crystal & space group & functional & volume [Å³ per atom] \\
\hline
AlGaSb$_2$ & No. 160 & r²SCAN & 29 \\
Cs2Hg2Br2ICl3 & Pm & r²SCAN & 41 \\
ScZrZn2 & Fm-3m & vdW-DF-cx & 18 \\
PS2 & C2 & HSE06+D3(BJ) & 22 \\